DFT results

The reaction GaCl3(g) → GaCl2* + Cl* (dissociative adsorption; GaCl2 goes to the Sb atom and Cl to the Al atom) at two bonded surface atoms (bare Al and bare Sb) on bare AlSb(110) surface (1.61 nm² cell) was studied in ωB97M-V//r2SCAN+rVV10 (remark: r2SCAN+rVV10 missed its lab check on barriers; other bonds change too; the saddle may be that of another motion), where its reverse barrier equals 0.13 eV. Within rev-vdW-DF2//r2SCAN+rVV10, the etch step (*O)HfF3 + HF(g) + H2O(g) → *OH + HfF4(g) + H2O(g) (HF breaking the last Hf-O back bond, with H2O as the proton's relay; once the site has reacted with 2 HF; Hf in place of the reacting Si atom; the site also has a dative bond to *OH) on α-cristobalite SiO2(101) at a single-silanol coverage of 4.9 groups/nm² (1.63 nm² cell) (remark: r2SCAN+rVV10 missed its lab check on barriers; a barrierless path may exist; a higher saddle may lie on the way; the reference surface relaxed to a lower form; the saddle covers only a later part of the step; the saddle covers only part of the step) is found to have a reverse barrier (from the adsorbed products) of 0.46 eV. The etch step *TiCl2 + *O + HF(g) + HF(g) → *TiCl2-F + *O-H + HF(g), where F is shared with Ti (HF splitting its H-F bond over TiCl2 and O, with a second HF as the proton's relay) on chlorinated rutile TiO2(110), with 2.6 terminal Cl and 2.6 bridging Cl per nm² (at a site where one Ti atom starts bonded to O at 1.83, O at 1.84, O at 1.96, O at 2.01, Cl at 2.47, Cl at 2.50 Å, 1.15 nm² cell) was studied in RPBE//r2SCAN+rVV10 (remark: not checked against measurements; a barrierless path may exist; a higher saddle may lie on the way; includes the strain of a crowded layer; other bonds change too; sensitive to the slab's thickness; the barrier may be largely the molecule's release from another site; the product isn't quite the equation's; the saddle covers only a later part of the step; the saddle covers only part of the step), where its reverse barrier (from the adsorbed products) equals 0.92 eV. The reaction OH* + NH3 → NH2* + H2O (surface group's replacement) on hydroxylated hexagonal La2O3(0001) surface with 10.0 OH/nm² (1.20 nm² cell) was studied in rev-vdW-DF2//r2SCAN+rVV10 (remark: not checked against measurements; a higher saddle may lie on the way; a lower path may exist; the product isn't quite the equation's; the saddle covers only a later part of the step; the saddle covers only part of the step), where its reverse barrier (from the adsorbed products) equals 0.01 eV. Within r2SCAN+rVV10, the reaction N-H* + N-Si(NH2)3* → (N)2Si(NH2)2* + NH3 (condensation; following N-H* + SiCl4 → N-SiCl3* + HCl and then N-SiCl3* + NH3 → N-SiCl2(NH2)* + HCl and then N-SiCl2(NH2)* + NH3 → N-SiCl(NH2)2* + HCl and then N-SiCl(NH2)2* + NH3 → N-Si(NH2)3* + HCl; the grafted Si is bonded to one NH of the surface) on β-Si3N4(0001) terminated with 6.0 NH2 and 6.0 NH groups per nm² (1.50 nm² cell) (remark: not checked against measurements; a higher saddle may lie on the way; the by-product is still bonded) is found to have a reverse barrier (from the adsorbed products) of 0.38 eV. Within r2SCAN meta-GGA, a Si dangling bond (backed by three Si, a centre of the Pb family) near the interface of SiO2 on Si0.75Ge0.25(110) strained to Si (0.9 Å into the Si0.75Ge0.25 from interface 1, total charge 0, reaction: Si• + NH3 → Si-NH2 + H) (remark: one path at one site in one model; the bonds that change differ from those named; the released atom ends up bonded, not free; the products have a lower arrangement; not checked against measurements) is found to have a reverse barrier of 0.23 eV. an unsaturated bond on a Ge atom bonded to three other Ge atoms, close to the interface of GeO2 on Ge(111) (1.0 Å into the Ge from interface 1, total charge 0, reaction: Ge• + H2 → Ge-H + H) was studied in r2SCAN meta-GGA (remark: one path at one site in one model; the released atom ends up bonded, not free; may include a change elsewhere in the stack; not checked against measurements), where its reverse barrier equals 0.87 eV. The etch step *TaF3 + *F → TaF4(g) (the Ta is an adatom, and takes F from the terrace) on Ta(110) with a terrace F coverage of 7.3 nm⁻² (1.23 nm² cell) was studied in rev-vdW-DF2//r2SCAN+rVV10 (remark: not checked against measurements), where its reverse barrier (from the adsorbed products) equals 0.41 eV. Within rev-vdW-DF2//r2SCAN+rVV10, the ligand transfer O* + COF2 → O-COF* + F*, which hands F to a top Sn atom (originally bonded to 5 O) on SnO2 (rutile, P4₂/mnm, clean (110) surface) (1.29 nm² cell) (remark: not checked against measurements; a barrierless path may exist; a higher saddle may lie on the way; sensitive to the slab's thickness; the saddle covers only a later part of the step; the saddle covers only part of the step) is found to have a reverse barrier of 1.56 eV. a Ge dangling bond backed by two Ge atoms and one Si atom near the interface of SiO2 on Si0.25Ge0.75(001) at its own lattice constant (0.5 Å into the Si0.25Ge0.75 from interface 2, total charge 0, reaction: Ge• + NH3 → Ge-NH2 + H) was studied in LC-ωPBE (remark: one path at one site in one model; the bonds that change differ from those named; the released atom ends up bonded, not free; an end point may not be fully relaxed; not checked against measurements), where its reverse barrier equals 0.74 eV. Within RPBE//r2SCAN+rVV10, the reaction B(C2H5)2* → BC2H5* + H* + C2H4(g) (β-hydride elimination; the group's β H atom goes to a surface Ge atom that is three or more bonds from its site) at the two atoms of one dimer (Ge-B(C2H5)2 and Ge-H) on otherwise clean 1 ML Ge/Si(001)-(2×1) (2.36 nm² cell) (remark: not checked against measurements; a spin crossing wasn't calculated; its electronic state is in doubt; the saddle covers only part of the step) is found to have a reverse barrier (from the adsorbed products) of 0.29 eV. The reaction Hf(NEtMe)4 → Hf(NEtMe)3* + NEtMe* (dissociative adsorption) on bare wurtzite ZnO(10-10) (1.34 nm² cell) was studied in RPBE//r2SCAN+rVV10 (remark: r2SCAN+rVV10 missed its lab check on barriers; a higher saddle may lie on the way; a lower path may exist; crowded by its periodic images; other bonds change too; the saddle covers only a later part of the step; the saddle covers only part of the step), where its reverse barrier (from an intermediate) equals 0.45 eV. Within HSE06-D3(BJ)//r2SCAN+rVV10, the reaction OH* + EtSH → SEt* + H2O (surface group's replacement) on bixbyite-structure In2O3(111) surface hydroxylated with 3.4 bridge-bonded OH per nm² (1.78 nm² cell) (remark: not checked against measurements; a barrierless path may exist; a higher saddle may lie on the way; the saddle covers only a later part of the step; the saddle covers only part of the step) is found to have a reverse barrier (from the adsorbed products) of 0.49 eV. Within rev-vdW-DF2//r2SCAN+rVV10, the ligand transfer O* + MoF6 → O-MoF5* + F*, which hands F to a top Mg atom (originally bonded to 5 O) on bare MgO(100) (1.41 nm² cell) (remark: not checked against measurements; a higher saddle may lie on the way; a lower path may exist; includes a rearrangement of the surface; its electronic state is in doubt; the path was followed in a higher electronic state) is found to have a reverse barrier of 0.25 eV. Within r2SCAN meta-GGA, a regular Al-O bond in the near-interface region of Al2SiO5 on the (0001) surface of GaN (1.4 Å into the amorphous Al2SiO5 from interface 1, the Ga face, (0001), of GaN against Al2SiO5, total charge 0, reaction: among the atoms of Al-O + HF, a step that breaks O-H, O-Al, O-Al, Al-F, Al-O and Al-F and forms O-H, Al-O, Al-F and Al-O) (remark: one path at one site in one model; a more direct path may be much lower; an end point may not be fully relaxed; more than one step, with one saddle converged; the path dips below its end; not checked against measurements) is found to have a reverse barrier of 0.68 eV. Within r2SCAN meta-GGA, a silicon dangling bond back-bonded to three carbon atoms near the interface of Al2O3 with the (0001) face of 4H-SiC (0.8 Å into the 4H-SiC from interface 1, the Si face, (0001), of 4H-SiC against Al2O3, total charge 0, reaction: Si• + HCl → Si-Cl + H) (remark: one path at one site in one model; a doubtful saddle; no saddle lies above both ends; the path dips below its end; not checked against measurements) is found to have a reverse barrier of 0.76 eV.